r²SCAN+rVV10//rev-vdW-DF2 gives CH3I on aluminum-terminated D0₂₃-structured ZrAl3(110) (remark: the same calculation in rev-vdW-DF2 missed its lab check on binding energies) a harmonic free energy of adsorption at 10 Pa (200 °C) of 0.57 eV, a harmonic free energy of adsorption at 10 Pa (300 °C) of 0.78 eV and a harmonic free energy of adsorption at 10 Pa (400 °C) of 0.99 eV.

RPBE//rev-vdW-DF2 predicts that AlCpCl2 adsorbed on Al-terminated NiAl(100) (remark: the same calculation in rev-vdW-DF2 missed its lab check on binding energies; an adsorbate's ring lies on the surface, and has nearly left its metal; some starts fell apart, so it may be short-lived) has a harmonic free energy of adsorption at 10 Pa (200 °C) of -0.30 eV, a harmonic free energy of adsorption at 10 Pa (300 °C) of 0.01 eV and a harmonic free energy of adsorption at 10 Pa (400 °C) of 0.31 eV.

optB88-vdW//rev-vdW-DF2 gives CH3CH(CH3)NCHCH3 adsorbed on the Al-terminated Ni2Al3(10-11) surface (remark: the same calculation in rev-vdW-DF2 missed its lab check on binding energies) a harmonic free energy of adsorption at 10 Pa (200 °C) of -0.91 eV, a harmonic free energy of adsorption at 10 Pa (300 °C) of -0.61 eV and a harmonic free energy of adsorption at 10 Pa (400 °C) of -0.32 eV.

rev-vdW-DF2 predicts that PF3 adsorbed on Al/Ru-terminated RuAl(110) (remark: this method missed its lab check on binding energies) has a harmonic free energy of adsorption at 10 Pa (200 °C) of -0.78 eV, a harmonic free energy of adsorption at 10 Pa (300 °C) of -0.53 eV and a harmonic free energy of adsorption at 10 Pa (400 °C) of -0.28 eV.

rev-vdW-DF2 gives BHF2 adsorbed on the Rh (100) facet (remark: this method missed its lab check on binding energies; some starts fell apart, so it may be short-lived) a harmonic free energy of adsorption at 10 Pa (200 °C) of 0.91 eV, a harmonic free energy of adsorption at 10 Pa (300 °C) of 1.11 eV and a harmonic free energy of adsorption at 10 Pa (400 °C) of 1.30 eV.

rev-vdW-DF2 gives Co/Si-terminated CoSi2(110) with adsorbed CH2CNCCH (remark: this method missed its lab check on binding energies) a harmonic free energy of adsorption at 10 Pa (200 °C) of -2.49 eV, a harmonic free energy of adsorption at 10 Pa (300 °C) of -2.15 eV and a harmonic free energy of adsorption at 10 Pa (400 °C) of -1.81 eV.

optB88-vdW//rev-vdW-DF2 predicts that Ir(EtCp)(cod) adsorbed on Ir(100) (cod: 1,5-cyclooctadiene) (remark: the same calculation in rev-vdW-DF2 missed its lab check on binding energies) has a harmonic free energy of adsorption at 10 Pa (200 °C) of -0.45 eV, a harmonic free energy of adsorption at 10 Pa (300 °C) of -0.15 eV and a harmonic free energy of adsorption at 10 Pa (400 °C) of 0.13 eV.

optB88-vdW//rev-vdW-DF2 predicts that Al(CH3CH(CH2)CH3)Cl2 adsorbed on Al/Cu-terminated η2-CuAl(001) (axes b < c < a) (remark: the same calculation in rev-vdW-DF2 missed its lab check on binding energies) has a harmonic free energy of adsorption at 10 Pa (200 °C) of -0.93 eV, a harmonic free energy of adsorption at 10 Pa (300 °C) of -0.65 eV and a harmonic free energy of adsorption at 10 Pa (400 °C) of -0.37 eV.

RPBE//rev-vdW-DF2 gives CH2CNH adsorbed on the Pt (111) facet (remark: the same calculation in rev-vdW-DF2 missed its lab check on binding energies) a harmonic free energy of adsorption at 10 Pa (200 °C) of 0.54 eV, a harmonic free energy of adsorption at 10 Pa (300 °C) of 0.83 eV and a harmonic free energy of adsorption at 10 Pa (400 °C) of 1.12 eV.

optB88-vdW//rev-vdW-DF2 gives Al(acac)(CH3)2 adsorbed on Al/Cu-terminated θ-CuAl2(101) (acac: acetylacetonate) (remark: the same calculation in rev-vdW-DF2 missed its lab check on binding energies) a harmonic free energy of adsorption at 10 Pa (200 °C) of 0.25 eV, a harmonic free energy of adsorption at 10 Pa (300 °C) of 0.58 eV and a harmonic free energy of adsorption at 10 Pa (400 °C) of 0.90 eV.

RPBE//rev-vdW-DF2 gives SiF2I2 adsorbed on Si/Ti-terminated Ti5Si3(0001) (remark: the same calculation in rev-vdW-DF2 missed its lab check on binding energies; the program warned about an electronic state; an adsorbate has partly split) a harmonic free energy of adsorption at 10 Pa (200 °C) of 0.09 eV, a harmonic free energy of adsorption at 10 Pa (300 °C) of 0.35 eV and a harmonic free energy of adsorption at 10 Pa (400 °C) of 0.62 eV.

rev-vdW-DF2 gives CH3OH on (110)-oriented tetragonal MoSi2 with a mixed Mo/Si terminating layer (remark: this method missed its lab check on binding energies) a harmonic free energy of adsorption at 10 Pa (200 °C) of 0.32 eV, a harmonic free energy of adsorption at 10 Pa (300 °C) of 0.55 eV and a harmonic free energy of adsorption at 10 Pa (400 °C) of 0.78 eV.